Calculated properties

Within PBEsol, HfAl2Ga (F222) (remark: doubtful) is found to have an absorption index k at 589 nm of 2.303.